Simulation summary

When an O atom (neighbours Zn at 1.96 Å (which has 4 O), In at 2.05 Å (6 O), In at 2.07 Å (6 O)) in low-density amorphous structure of InGaZnO4 at 5.53 grams per cubic centimetre (defect-free, quenched sample 8, 1 eV broadening, energy scale calibrated to ZnO's measured peak) is calculated with r2SCAN with half a core hole (remark: not checked against measurements; a learned potential made the glass), the peak cross-section of the O K-edge absorption (1st of 3 peaks) is 1.12 Mb, the peak cross-section of the O K-edge absorption (2nd of 3 peaks) is 0.88 Mb and the peak cross-section of the O K-edge absorption (3rd of 3 peaks) is 0.87 Mb.

When F on O's site next to Ti on Hf's site in HfO2 in Pca21 (charge 0, spin 1/2, on the O site with 3 Hf at a mean 2.10 Å, about C1 symmetry, nucleus: Hf with 7 O at 2.04 to 2.24 Å, 3.9 Å from the atom with the most spin) is calculated with HSE06 (remark: hardly checked against measurements for such a metal; the electron may be partly the host's own; the isotropic part lacks core polarization), the principal ¹⁷⁷Hf hyperfine value (smallest in size) is 3.17 MHz, the principal ¹⁷⁷Hf hyperfine value (middle in size) is 3.24 MHz and the principal ¹⁷⁷Hf hyperfine value (largest in size) is 4.03 MHz.

We ran r2SCAN on Mo incorporated on the Ge sublattice in rutile germanium(IV) oxide in P42/mnm (net spin 1 μB at charge +1 and 2 μB at charge 0) (remark: such values missed their lab check) and found that its relaxation energy (charge +1, from the geometry of charge 0) is 0.77 eV, its Huang Rhys factor (charge +1, from the geometry of charge 0) is 9.5, its effective phonon energy (charge +1, along the +1/0 configuration coordinate) is 76 meV, its relaxation energy (charge 0, from the geometry of charge +1) is 0.78 eV, its Huang Rhys factor (charge 0, from the geometry of charge +1) is 9.6 and its effective phonon energy (charge 0, along the +1/0 configuration coordinate) is 76 meV.

When the etch step (*N)3Si(NH2) + HF(g) + HF(g) → (*N)3SiF + HF(g) + NH3(g) (HF replacing NH2, with a second HF as the proton's relay) on a-Si3N4 (NH2 areal density = 4.3 nm⁻², NH areal density = 4.3 nm⁻²) (at the Si that starts bonded to N at 1.72, N at 1.75, N at 1.77 and N at 1.77 Å, whose 1.72 Å bond breaks, 1.16 nm² cell) is calculated with transition-state theory on rev-vdW-DF2//r2SCAN+rVV10 (remark: r2SCAN+rVV10 missed its lab check on barriers; a higher saddle may lie on the way; a proton is already shared or passed in the adsorbed state; its edge-sharing tetrahedra may be unusually reactive; one patch of a glass that a learned potential made; one site of one small amorphous model; the saddle covers only a later part of the step; the surface is metastable, as it has a lower form), the log10 of the rate constant of crossing the barrier in s⁻¹ (from the adsorbed state, 25 °C) is -6.4, the log10 of the rate constant of crossing the barrier in s⁻¹ (from the adsorbed state, 250 °C) is 2.2 and the log10 of the rate constant of crossing the barrier in s⁻¹ (from the adsorbed state, 600 °C) is 6.8.

When interstitial oxygen near the 4H-SiC(1-100)/SiO2 interface (4.7 Å into the amorphous SiO2 from interface 2, bonded to 1 O + 1 Si at charge 0, bonded to 2 Si at charge -2) is calculated with r2SCAN (remark: one site in one model; shallow levels aren't counted), the stable charge with the Fermi level at the VBM of 4H-SiC is 0.00 e and the stable charge with the Fermi level at the CBM of 4H-SiC is -2 e.

We ran HSE06//r2SCAN+rVV10 on the removal of one surface atom as AlBr3(g) on α-Al2O3(0001) (initially bare) after replacement of 5.1 O/nm² with 2 Br per O (1.37 nm² cell) (remark: not checked against measurements; a rebuilt layer, which a real surface needn't reach; an upper bound) and found that its removal energy (at the easiest site found, with any ligands taken from the surface) is 0.31 eV.

We ran r2SCAN on r2SCAN+rVV10 geometries on the reaction Si-N + CH3OH → Si-OCH3 + H-N of one molecule with one Si-N bond in amorphous phase of Si2N2O (at one 1.74 Å bond picked for a low product, with the attacked Si bonded to 1 O and 3 N, and the leaving N to 3 Si at angles of 115° and 121° to the bond) (remark: barely checked against measurements; a learned potential made the glass; probably about 0.2 eV too low, to judge by coupled cluster on molecules; the attacked bond doesn't fully break) and found that its transition-state energy (relative to the free gas and the empty glass) is 2.09 eV.

We ran DD-RSH-CAM + a hydrogenic model with r2SCAN's band mass on As incorporated on the Pb sublattice in rock-salt lead monosulfide (remark: spin-orbit coupling matters here, and is left out; this method missed its lab check) and found that its transition level above valence band (+1/0) is 0.59 eV and its transition level below conduction band (+1/0) is 0.00 eV.